HISS predicts that a nearest-neighbor B_Si–V_Si pair in diamond cubic Si (M_tot = 0 μ_B at q = +1, M_tot = 1 μ_B at q = 0) (remark: such values missed their lab check) has a vertical emission energy if radiative (electron capture at charge +1) of 0.95 eV, a vertical photoionization energy (electron release from charge 0) of 1.27 eV, a vertical emission energy if radiative (hole capture at charge 0) of 0.15 eV and a vertical photoionization energy (hole release from charge +1) of 0.47 eV.
DFT (r2SCAN) gives a Hf_Si center in beta-Si₃N₄ (M_tot = 0 μ_B at q = 0, M_tot = 1 μ_B at q = -1) (remark: such energies were too low in their lab check) a vertical emission energy if radiative (electron capture at charge 0) of 0.06 eV, a vertical photoionization energy (electron release from charge -1) of 2.04 eV, a vertical emission energy if radiative (hole capture at charge -1) of 2.95 eV and a vertical photoionization energy (hole release from charge 0) of 4.93 eV.
DD-r²SCAN gives Be on Si's site in 4H-SiC (P63mc) (on the hexagonal site of Si, net spin 2 μB at charge 0 and 1 μB at charge -1) (remark: the spin is unsure; such values missed their lab check) a vertical emission energy if radiative (electron capture at charge 0) of 2.46 eV and a vertical photoionization energy (hole release from charge 0) of 1.04 eV.
hybrid DFT (HSE06) predicts that a C_O center in m-HfO₂ (3-coordinate O site, mean O–Hf bond length 2.08 Å, spin-only moments 1 μB (charge +3) and 0 μB (charge +2)) (remark: it has rearranged away from the named sites; one charge is never the lowest (negative U); the spin is unsure; the host also self-traps holes; such energies were too low in their lab check) has a vertical emission energy if radiative (hole capture at charge +2) of 1.80 eV and a vertical photoionization energy (hole release from charge +3) of 4.11 eV.
HISS predicts that a W_Ga center in β-Ga₂O₃ (6-coordinate Ga site, mean Ga–O bond length 2.00 Å, spin-only moments 1 μB (charge +2) and 2 μB (charge +1)) (remark: such values missed their lab check) has a vertical emission energy if radiative (electron capture at charge +2) of 0.83 eV and a vertical photoionization energy (electron release from charge +1) of 3.05 eV.
HISS predicts that a Br_O center in sapphire (Al₂O₃) (net magnetization 1 μB (q = +2), 0 μB (q = +1), metastable geometry for q = +1) (remark: one charge is never the lowest (negative U); such values missed their lab check) has a vertical emission energy if radiative (electron capture at charge +2) of 6.37 eV, a vertical photoionization energy (electron release from charge +1) of 9.30 eV, a vertical emission energy if radiative (hole capture at charge +1) of 0.15 eV and a vertical photoionization energy (hole release from charge +2) of 3.08 eV.
hybrid DFT (HSE06) gives a Naᵢ center in low quartz (SiO₂) (net magnetization 1 μB (q = 0), 0 μB (q = -1), metastable geometry for q = 0) (remark: one charge is never the lowest (negative U); such energies were too low in their lab check) a vertical emission energy if radiative (electron capture at charge 0) of 0.09 eV, a vertical photoionization energy (electron release from charge -1) of 5.17 eV, a vertical emission energy if radiative (hole capture at charge -1) of 2.65 eV and a vertical photoionization energy (hole release from charge 0) of 7.73 eV.
DD-r²SCAN predicts that a Ge_N center in wurtzite GaN (P6₃mc, No. 186) (M_tot = 2 μ_B at q = +1, M_tot = 1 μ_B at q = 0) (remark: such values missed their lab check) has a vertical emission energy if radiative (electron capture at charge +1) of 1.59 eV, a vertical photoionization energy (electron release from charge 0) of 2.69 eV, a vertical emission energy if radiative (hole capture at charge 0) of 1.00 eV and a vertical photoionization energy (hole release from charge +1) of 2.10 eV.
DFT (r2SCAN) predicts that an Os_Ga center in InGaZnO₄ (P2/m, No. 10) (ordered-cation model, N↑ − N↓ equivalent to 2 μB at q = +3 and 1 μB at q = +2) (remark: such energies were too low in their lab check) has a vertical emission energy if radiative (electron capture at charge +3) of 0.56 eV and a vertical photoionization energy (hole release from charge +3) of 1.23 eV.